Simulation summary

Within r2SCAN+U+rVV10, Fe1 O41 V16 (Pmm2, orthorhombic) is found to have an electrons per atom (filled shells, Fe 3d) of 5.8, a band centre from the valence band top (filled shells, Fe 3d) of -5.77 eV, an electrons per atom (filled shells, V 3d) of 2.9, a band centre from the valence band top (filled shells, V 3d) of -5.01 eV, an electrons per atom (filled shells, O 2p) of 4.7 and a band centre from the valence band top (filled shells, O 2p) of -4.17 eV.

Within r2SCAN, Au1 Ba2 In3 Pt4 (P-4m2, tetragonal) is found to have an electrons per atom (filled shells, Ba 5p) of 6.0, a band centre from the Fermi level (filled shells, Ba 5p) of -13.48 eV, an electrons per atom (filled shells, Pt 5d) of 9.2, a band centre from the Fermi level (filled shells, Pt 5d) of -2.82 eV, an electrons per atom (filled shells, Au 5d) of 9.7 and a band centre from the Fermi level (filled shells, Au 5d) of -4.11 eV.